clean GaAs(001)-c(4×4)α, reaction Al(CH3)3(g) → Al(CH3)2* + CH3* (dissociative adsorption; Al(CH3)2 goes to the As atom and CH3 to the Ga atom) at the two atoms of one dimer (bare Ga and bare As), the dimer is the middle one of its block, 1.28 nm² cell by r2SCAN+rVV10 → TS distance between the Al and As atoms that become bonded 2.47 Å, TS distance between the C and Ga atoms that become bonded 2.02 Å, TS bond length of the Al–C bond that is cleaved 2.64 Å, lower bound on the TS imaginary frequency 45 cm^-1